When I4/mmm NbPd3(001) on Fm-3m NaCl(100), fit 2 is calculated with r2SCAN+rVV10, the minimum distance across the interface d_min is 2.76 Å and the interface dipole Δ is 1.29 eV.
When cubic VN (100)/rhombohedral ScAlCO (10-11) is calculated with r2SCAN+rVV10, the minimum distance across the interface d_min is 1.83 Å and the interface dipole Δ is 1.35 eV.
When fcc Cu (111)/cubic NaBr (100), fit 2 is calculated with r2SCAN+rVV10, the minimum distance across the interface d_min is 2.81 Å and the interface dipole Δ is 1.21 eV.
When hexagonal Co (0001)/cubic CdF2 (111) is calculated with r2SCAN+rVV10, the minimum distance across the interface d_min is 2.16 Å and the interface dipole Δ is 0.0602 eV.
We ran r2SCAN+rVV10 on hexagonal LaCu2 (10-10)/trirutile ZnSb2O6 (101) and found that its minimum distance across the interface d_min is 1.98 Å and its interface dipole Δ is -2.57 eV.
We ran r2SCAN+rVV10 on I-4 Ni3P(110) on Fm-3m LiF(100) and found that its minimum distance across the interface d_min is 2.48 Å and its interface dipole Δ is 0.877 eV.
We ran r2SCAN+rVV10 on rhombohedral LaAlO3 (01-12)/orthorhombic SrBi2Ta2O9 (100) and found that its minimum distance across the interface d_min is 2.13 Å.
We ran r2SCAN+rVV10 on cubic BAs (111)B/orthorhombic InVO4 (010) and found that its minimum distance across the interface d_min is 1.78 Å.
When cubic TiIr3 (110)/tetragonal ZnF2 (110) is calculated with r2SCAN+rVV10, the minimum distance across the interface d_min is 1.95 Å and the interface dipole Δ is -1.74 eV.
We ran r2SCAN+rVV10 on cubic Ir (111)/trigonal CaI2 (0001) and found that its minimum distance across the interface d_min is 3.36 Å and its interface dipole Δ is 0.991 eV.
We ran r2SCAN+rVV10 on SiO2 (001) (P4_12_12)/cubic AlP (100), fit 2 and found that its minimum distance across the interface d_min is 1.74 Å.
We ran r2SCAN+rVV10 on cubic RuSi (100)/trigonal SiO2 (10-11), fit 4 and found that its minimum distance across the interface d_min is 1.70 Å.
We ran r2SCAN+rVV10 on fcc Ni (110)/rhombohedral GaF3 (10-14) and found that its minimum distance across the interface d_min is 1.89 Å and its interface dipole Δ is -3.63 eV.
When cubic FeCo (110)/cubic SrTiO3 (110) is calculated with r2SCAN+rVV10, the minimum distance across the interface d_min is 2.07 Å and the interface dipole Δ is 1.15 eV.
When cubic CoSi2 (111)/rhombohedral BaTiF6 (11-20) is calculated with r2SCAN+rVV10, the minimum distance across the interface d_min is 1.84 Å and the interface dipole Δ is 0.467 eV.
When tetragonal Ta4N5 (001)/cubic Sc2O3 (100) is calculated with r2SCAN+rVV10, the minimum distance across the interface d_min is 2.02 Å and the interface dipole Δ is 1.35 eV.
When tetragonal SnO2 (100)/tetragonal Pb2ZrTiO6 (100) [perovskite (110)] is calculated with r2SCAN+rVV10, the minimum distance across the interface d_min is 1.95 Å.
When P63/mmc Ti2AlC(0001) on Fd-3m C(110), fit 4 is calculated with r2SCAN+rVV10, the minimum distance across the interface d_min is 1.99 Å.
When hexagonal Ti (0001)/cubic Ge (111), fit 2 is calculated with r2SCAN+rVV10, the minimum distance across the interface d_min is 2.57 Å and the interface dipole Δ is -0.366 eV.
We ran r2SCAN+rVV10 on tetragonal TiAl3 (001)/cubic CaF2 (111), fit 2 and found that its minimum distance across the interface d_min is 2.02 Å and its interface dipole Δ is 1.84 eV.
We ran r2SCAN+rVV10 on hexagonal WC (10-10)/TaN (10-10) (P-6m2) and found that its minimum distance across the interface d_min is 2.23 Å.
When orthorhombic Pd2B (010)/tetragonal SnO2 (100) is calculated with r2SCAN+rVV10, the minimum distance across the interface d_min is 1.32 Å and the interface dipole Δ is -1.75 eV.
When P63/mmc Nb2AlC(0001) on Amm2 BaTiO3(010) is calculated with r2SCAN+rVV10, the minimum distance across the interface d_min is 1.97 Å and the interface dipole Δ is 1.22 eV.
When orthorhombic Zr3AlN (010)/4H SiC (10-10) is calculated with r2SCAN+rVV10, the minimum distance across the interface d_min is 2.23 Å and the interface dipole Δ is -1.07 eV.